Task: estimate the transition-state theory on HSE06-D3(BJ)//r²SCAN+rVV10 result for the reaction HfI4 → HfI3* + I* on amorphous Al2O3 with 7.2 OH/nm² (1.11 nm² periodic slab, gas held at 10 Pa) (remark: r2SCAN+rVV10 missed its lab check on sticking probabilities; includes a surface proton's move; one patch of a glass that a learned potential made; other bonds change too; the product can fall back, so it assumes a further step that takes 1 s; the slab has a lower form).
Answer: log10 of net reaction events per site per second at 150 °C, disregarding competing reactions -2.7, log10 of net reaction events per site per second at 250 °C, disregarding competing reactions -2.2, log10 of net reaction events per site per second at 350 °C, disregarding competing reactions -1.9 and log10 of net reaction events per site per second at 450 °C, disregarding competing reactions -1.6

Task: estimate the transition-state theory on rev-vdW-DF2//r²SCAN+rVV10 result for the reaction [C2H3O2]* + Hf(OtBu)4 → OtBu* + [C2H3O2]Hf(OtBu)3* (Hf(OtBu)4 = tetrakis(tert-butoxo)hafnium) at a full inhibitor layer of acetic acid (bound by AcOH + OH* → C2H3O2* + H2O; 6.7 per nm²), less one molecule per cell, on amorphous HfO2 with 6.7 OH/nm² (1.19 nm² periodic slab, gas held at 10 Pa) (remark: not checked against measurements; crowded by its periodic images; from a constrained structure, not a true saddle; one patch of a glass that a learned potential made; other bonds change too; the product can fall back, so it assumes a further step that takes 1 s; with estimated vibrations).
Answer: log10 of net reaction events per site per second at 150 °C, disregarding competing reactions -19.9, log10 of net reaction events per site per second at 250 °C, disregarding competing reactions -17.2 and log10 of net reaction events per site per second at 350 °C, disregarding competing reactions -16.6